Within HISS, an O dangling bond (backed by one Al) with F in place of the O near the interface of amorphous Al2O3 on monolayer WSe2 (1.2 Å into the amorphous Al2O3 from interface 2) (remark: one site in one model; shallow levels aren't counted; includes a wider rearrangement of the stack) is found to have a stable charge across the gap of monolayer WSe2 of 0.00 e.